[r2SCAN+rVV10] LiCa2PtN2 [Pmmm, orthorhombic]: theoretical energy band gap = 0.0 eV
[r²SCAN] Rb2ThO3 [C2/m, monoclinic]: enthalpy of formation = -2.7 eV per atom